Formula & Space group & Theory & Result \\
\hline
β-NiC$_2$O$_4$ & - & r2SCAN+U fit to orders & spin-wave bandwidth (total-energy mapping method) 18 meV; Curie-Weiss temperature from energy mapping -67 K; magnon velocity from energy mapping 10.5 km/s; T_N^MF (total-energy mapping) 69 K \\
rhenium boride Re$_4$B$_5$ & P6$_3$/mmc & DFT (r2SCAN) & calculated density 14.63 g/cc; energy relative to the most stable decomposition products 25 meV per atom; cohesive energy of the solid 7.16 eV per atom; total DOS at the Fermi energy 0.23 per eV per atom \\
Tl3SbTe3 & R3m & HSEsol & volume 34.9 Å3/atom \\
Mn-Fe-Pt-Zn compound Mn$_2$Fe$_2$PtZn & P4/nmm & DFT (r2SCAN) & E$_f$ -0.22 eV per atom \\
rubidium bismuth fluoride RbBi$_2$F$_7$ & C2 & hybrid DFT (HSE06) & calculated E$_g$ 6.53 eV \\
Cs2LiCo3F12 & R-3m & DFT (r2SCAN) & max. atomic moment 3.03 μ_B \\
RbOH & Cmc2$_1$ & r2SCAN+D3 & volume 15.3 Å3/atom \\
Eu$_2$AtF$_3$ & P$\bar{3}$m1 & r2SCAN+rVV10 & magnetization M 2.33 μB/atom \\